Calculated properties

Task: estimate the r²SCAN+rVV10 result for Ag2LaSb2 (Cmcm, #63).
Answer: formation energy from the elements -0.65 eV per atom

Task: estimate the r²SCAN+rVV10 result for C12H22Se2Si2 (P-1, #2).
Answer: formation energy from the elements -0.15 eV per atom

Task: estimate the r²SCAN result for Ir6RhSc (Fm-3m, #225).
Answer: formation energy from the elements -0.37 eV per atom

Task: estimate the r²SCAN result for RhMoNb14 (P4/mmm, #123).
Answer: formation energy from the elements -0.10 eV per atom

Task: estimate the r²SCAN result for Cu7RhNi4 (P-1, #2).
Answer: formation energy from the elements 0.06 eV per atom

Task: estimate the r²SCAN result for PdLi4SbO6 (C2, #5).
Answer: formation energy from the elements -1.71 eV per atom

Q: What does r²SCAN+rVV10 give for InK9Se7 (P21/c, #14)?
A: The formation energy from the elements is -1.26 eV per atom.

Task: estimate the r²SCAN result for TaMnB4 (P6/mmm).
Answer: formation energy from the elements -0.52 eV per atom

Task: estimate the r²SCAN result for AlAuAg (P-6m2, #187).
Answer: formation energy from the elements -0.17 eV per atom

Task: estimate the r²SCAN+rVV10 result for Bi4Pd3Ca2 (I4/mmm, #139).
Answer: formation energy from the elements -0.59 eV per atom

Q: What does r²SCAN+U give for Yb2CoRuO6 (P-1)?
A: The formation energy from the elements is -2.36 eV per atom.

Q: What does r²SCAN+U+rVV10 give for TlNiAsBr6 (P312)?
A: The formation energy from the elements is -0.59 eV per atom.

Task: estimate the r²SCAN result for Pb3In5 (P4/mmm, #123).
Answer: formation energy from the elements 0.01 eV per atom

Task: estimate the r²SCAN result for NaAu(IO3)4 (P21/c).
Answer: formation energy from the elements -0.44 eV per atom

Task: estimate the r²SCAN result for Ni4GeSi3 (P21/m).
Answer: formation energy from the elements -0.41 eV per atom

Task: estimate the r²SCAN+rVV10 result for Au2AsTe (Cm, #8).
Answer: formation energy from the elements 0.04 eV per atom